Computed values

At the r²SCAN + SOC level, Y2WO6 (yttrium oxytungstate) [P2_12_12_1] shows a valence-band spin splitting Δv of 0.00 meV, a spin splitting of the conduction band of 6 meV and a spin-splitting coefficient αCB of 0.09 eV Å.
At the r²SCAN level, HfZrNiSi2 [C2/m] shows an elastic constant C11 of 246 GPa, an elastic constant C12 of 138 GPa, an elastic constant C13 of 134 GPa, an elastic constant C22 of 259 GPa, an elastic constant C23 of 109 GPa and an elastic constant C33 of 259 GPa.
At the r²SCAN level, TaMo3Ga2C2 [P3m1] shows an imaginary dielectric function ε2 (interband only) at 3 eV of 19 and an imaginary dielectric function ε2 (interband only) at 5 eV of 8.9.
According to r²SCAN+rVV10, SrCaN [P2_1/m] (remark: metallic, and in good metals electrons carry most of the heat) has a ratio of bulk to shear moduli (K/G) of 2.70, a longitudinal wave speed cL of 3.99 km s⁻¹, a transverse speed of sound of 1.99 km s⁻¹, a mean acoustic wave velocity of 2.23 km s⁻¹, a Debye temperature TD of 222 K and a theoretical minimum κL of 0.50 W/(m·K).
At the r²SCAN level, La6TcO12 [R-3] shows an electron effective mass mn* (density of states) of 9.5 m_e, an effective conduction band density of states (300 K) of 7.3e+20 per cm³, a separation between the lowest conduction band and the next one of the same spin of 0.00 eV, a spin splitting between the conduction band edges of 0.39 eV, a hole effective mass mh* of 9.3 m_e and a density-of-states mass md* for holes of 4.7 m_e.
According to r²SCAN, LiTlNpS3 [Cmcm] has a lithium electric field gradient (Vzz) of -0.086 ×10²¹ V/m², an EFG asymmetry parameter η at the Li site of 0.52, a Li quadrupolar coupling magnitude of 0.083 MHz, a highest Li NQR frequency of 0.043 MHz, a thallium electric field gradient (Vzz) of -4.18 ×10²¹ V/m² and an EFG asymmetry parameter η at the Tl site of 0.61.
According to r²SCAN+rVV10, RbLiPm2Se4 [Cmcm] has a volume per atom of 28.1 Å³ per atom.
According to r²SCAN, YMg2Pt9 [R-3m] has a DOS at EF with SOC of 0.67 per eV per atom and a cohesive energy including spin-orbit coupling of 5.13 eV per atom.
According to r²SCAN, Y2Rh2Al [C2/c] has an Y 4d PDOS per atom integrated over occupied states of 1.9, an Y 4d-band center vs. EF (occupied states) of -2.38 eV, a Rh 4d PDOS per atom integrated over occupied states of 8.5, a Rh 4d-band center vs. EF (occupied states) of -2.56 eV, an Al 3p PDOS per atom integrated over occupied states of 2.2 and an Al 3p-band center vs. EF (occupied states) of -2.80 eV.
According to r²SCAN, Bi2O2(AsO4) [P2_1/c] has a calculated bandgap of 0.00 eV.
According to r²SCAN, BaAgIn2Ga [I4mm] has a volume per atom of 26.1 Å³ per atom.
At the r²SCAN+rVV10 shifted to the HSE06 gap level, AgTe [Pnma] shows a refractive index n along [100] at λ = 589 nm of 4.16, a b-axis refractive index at 589 nm of 4.44 and a c-axis refractive index at 589 nm of 4.10.
According to r²SCAN+rVV10, FrKI2 [R-3m] has a K 3p PDOS per atom integrated over occupied states of 6.0, an occupied K 3p band center relative to the valence band maximum of -12.25 eV, an I 5p PDOS per atom integrated over occupied states of 5.7 and an occupied I 5p band center relative to the valence band maximum of -0.46 eV.
According to HSE, Ra2CaWO6 [Fm-3m] has a calculated bandgap of 4.27 eV.
According to r²SCAN shifted to the HSE06 gap, Na2ZnCl2F2 [C2/m] has a long-wavelength limit of the optical refractive index n∞ of 1.60, an optical permittivity ε_opt of 2.56, a refractive index n (λ = 589 nm) of 1.62, a long-wavelength birefringence of 0.069, a Δn at 589 nm of 0.075 and an Abbe number (νd) of 51.
At the r²SCAN level, ScHf2Pd4Ge4 [Immm] shows a Sc 3d contribution to N(EF) in states per eV per Sc atom of 1.06, a Hf 5d contribution to N(EF) in states per eV per Hf atom of 0.57, a Pd 4d contribution to N(EF) in states per eV per Pd atom of 0.33, a Ge 4s contribution to N(EF) in states per eV per Ge atom of 0.012 and a Ge 4p contribution to N(EF) in states per eV per Ge atom of 0.30.
According to HSE, Ba2SrCaO4 [P2/m] has a calculated bandgap of 3.75 eV.
According to r²SCAN, ZrMn5Al7 [Cm] has a formation energy from the elements of -0.30 eV per atom.
According to r²SCAN+U, Y2NiPdO6 [P2_1/c] has an elastic constant C44 of 94.2 GPa, an elastic constant C55 of 61.1 GPa, an elastic constant C66 of 94.0 GPa, an elastic constant C15 of 3.8 GPa, an elastic constant C25 of 3.8 GPa and an elastic constant C35 of -6.6 GPa.
At the r²SCAN level, LaIr2GeSi [I4mm] shows an elastic constant C11 of 296 GPa, an elastic constant C12 of 119 GPa, an elastic constant C13 of 88.4 GPa, an elastic constant C33 of 195 GPa, an elastic constant C44 of 105 GPa and an elastic constant C66 of 131 GPa.
At the r²SCAN level, Pd5AlGe [P4/mmm] shows a Ge quadrupolar coupling magnitude of 5.20 MHz and a highest Ge NQR frequency of 0.867 MHz.
According to r²SCAN, V2WRh9 [P4/mmm] has a hyperbolic bandwidth of 0.00 eV and an interband ε2 averaged over 800–2500 nm of 63.
According to r²SCAN+rVV10, C10H13N3O6 [P1] has an electron effective mass at 13° from the b axis of 4.1 m_e and an electron effective mass at 4° from the a axis of 15 m_e.
At the r²SCAN+rVV10 level, Hg2SBrCl [C2/m] shows an avg. Bader vol. (Hg) of 24.9 Å3, an avg. Bader vol. (S) of 25.7 Å3, an avg. Bader vol. (Br) of 33.7 Å3 and an avg. Bader vol. (Cl) of 31.5 Å3.